{"formula": "SnCu2Hf2SiAs2", "sg": "P-4m2, No. 115", "xc": "mBEEF", "volume [Å³/atom]": 16.4}
{"formula": "In3AlP3As", "sg": "Cm", "case": "-1.2% biaxial strain in the (010) plane", "xc": "DFT (LDA)", "calculated minimum vertical band gap [eV]": 0.888}
{"formula": "C8H12S4", "sg": "P-1", "case": "at 4.5 GPa", "xc": "rVV10", "remark": "doubtful: the cell isn't fully relaxed", "hole effective mass (harmonic mean over directions) [mₑ]": 1.876}
{"formula": "AuCoBa2N2", "sg": "Pmmm, No. 47", "xc": "PET-OMat-S (machine-learned potential)", "volume [Å³/atom]": 20.6}
{"formula": "CuAg", "sg": "P4/mmm, No. 123", "xc": "DFT (PBEsol)", "remark": "without LO-TO splitting", "highest optical phonon frequency at Γ [cm-1]": 216}
{"formula": "RhSr2BaO5", "sg": "Immm, No. 71", "xc": "hybrid DFT (HSE06)", "calculated electronic band gap [eV]": 0.00}
{"formula": "MnFe7", "sg": "Pmmm, No. 47", "xc": "DFT (r2SCAN)", "mass per unit volume [g cm⁻³]": 7.619, "average distance from each atom to its closest neighbor [Å]": 2.476, "unit-cell parameter a [Å]": 2.912, "b-axis length [Å]": 4.099, "c [Å]": 8.139, "average of the 8 shortest interatomic distances from the Mn site [Å]": 2.539}
{"formula": "PbGe2SSe2", "sg": "P3m1, No. 156", "xc": "optB88-vdW", "volume [Å³/atom]": 25.7}
{"formula": "In4N2PAs", "sg": "Amm2", "xc": "DFT (LDA)", "remark": "doubtful: it includes the strain energy of another functional's geometry", "formation energy [eV atom⁻¹]": -0.03}
{"formula": "AuCu8", "sg": "I4/mmm", "xc": "DFT (PBEsol)", "formation energy [eV atom⁻¹]": -0.01}
{"formula": "Li3SbS4", "sg": "I4/mmm, No. 139", "case": "at 4.5 GPa", "xc": "DFT (r2SCAN)", "dilatation ΔV/V [%]": -7.456}
{"formula": "PdHf2Sb3", "sg": "P-4m2, No. 115", "xc": "DFT (r2SCAN)", "volume [Å³/atom]": 22.1}